DFT results

At the LDA level, the (101) surface plane of uranium bismuth telluride (UBiTe) [P4/nmm] (slab thickness = 7.8 Å) shows an electronic DOS in a window of about ±0.2 eV centered on the Fermi energy of 3.587 states/eV per atom, a spin polarisation of the electronic states near the Fermi level of 88.25 % and a maximum spin magnetic moment on a single atom of 2.494 Bohr magnetons.

At the HISS level, the (010) surface of Zr2CoNi [P21/m] (8.0 Å film) shows an electronic DOS in a window of about ±0.2 eV centered on the Fermi energy of 0.550 states/eV per atom.

According to HSE06, a (001) film of CoPt (about 7 Å thick, with Rh for the outermost Pt) (remark: doubtful) has an electronic DOS in a window of about ±0.2 eV centered on the Fermi energy of 0.563 states/eV per atom.

At the r2SCAN level, the (100) surface of MgNiIn [Pnma] (12.8 Å film) shows an electronic DOS in a window of about ±0.2 eV centered on the Fermi energy of 0.593 states/eV per atom.